We ran HSE06 ΔSCF on r²SCAN+rVV10 geometries on a surface Si atom (bonded to Si and 2 Ge, and to N of the adsorbate; 0.5 Å below the adsorbate-free surface's top heavy atom) beside intact adsorbed trisilylamine on clean Si0.5Ge0.5(100)-p(2×2) with buckled dimers (coverage 0.82 per nm²) (remark: its lab check passed, but had no case like this; one random arrangement of the alloy; at best metastable, as a reacted form is lower) and found that its core-level Si 2p3/2 binding energy (from the vacuum level of the adsorbate-free surface, calibrated to one measured line) is 105.02 eV and its core-level Si 2p3/2 binding-energy shift (relative to the substrate's own line) is 0.80 eV. When a surface Si atom (bonded to H and 2 Si; 0.1 Å above the adsorbate-free surface's top heavy atom) beside adsorbed atomic H on (2×1)-reconstructed Si(100) surface with each dimer atom capped by one H (coverage 0.85 per nm²) is calculated with PBEsol ΔSCF on r²SCAN+rVV10 geometries (remark: its lab check passed, but had no case like this; a bond of the surface opens; less sure, as electrons probably drifted into a level that the hole pulls down), the core-level Si 2p3/2 binding energy (from the vacuum level of the adsorbate-free surface, calibrated to one measured line) is 103.98 eV and the core-level Si 2p3/2 binding-energy shift (relative to the substrate's own line) is -0.01 eV. We ran PBEsol ΔSCF on r²SCAN+rVV10 geometries on a surface Si atom (bonded to 3 N, and to F of the adsorbate; 0.4 Å below the adsorbate-free surface's top heavy atom; one of 2 alike) beside reacted SiF4 (split into F3Si (on N and Si) and F (on Si)) on bare (0001) face of beta-Si3N4 (coverage 0.67 per nm²) (remark: its lab check passed, but had no case like this; the surface is metastable, as it has a lower form; other products may be lower) and found that its core-level Si 2p3/2 binding energy (from the vacuum level of the adsorbate-free surface, calibrated to one measured line) is 107.53 eV and its core-level Si 2p3/2 binding-energy shift (relative to the substrate's own line) is 0.81 eV. When a surface Si atom (bonded to O and 2 C, and to O of the adsorbate; 1.4 Å below the adsorbate-free surface's top heavy atom) beside reacted HCHO (turned into C2H5O (with CH3 from the slab, on Si)) on α-cristobalite SiO2(101) surface with 2.4 OSi(CH3)3 and 2.4 OH groups per nm² (coverage 0.61 per nm²) is calculated with r²SCAN ΔSCF on r²SCAN+rVV10 geometries (remark: its lab check passed, but had no case like this; one of several forms of this termination; other products may be lower), the core-level Si 2p3/2 binding energy (from the vacuum level of the adsorbate-free surface, calibrated to one measured line) is 106.62 eV, the core-level Si 2p3/2 binding-energy shift (relative to the substrate's own line) is -1.23 eV, the initial-state part of the Si 2p3/2 shift (relative to the substrate's own line) is -1.05 eV and the final-state (screening) part of the Si 2p3/2 shift (relative to the substrate's own line) is -0.18 eV. We ran RPBE ΔSCF on r²SCAN+rVV10 geometries on a surface Si atom (bonded to 2 Si and 3 Ti, and to S of the adsorbate; 0.1 Å below the adsorbate-free surface's top heavy atom) beside adsorbed atomic S on pristine (001) facet of C54-type TiSi2 (coverage 0.64 per nm²) (remark: its lab check passed, but had no case like this; the thin slab distorts; the surface is metastable, as it has a lower form) and found that its core-level Si 2p3/2 binding energy (from the Fermi level, calibrated to one measured line) is 99.68 eV and its core-level Si 2p3/2 binding-energy shift (relative to the substrate's own line) is 0.60 eV.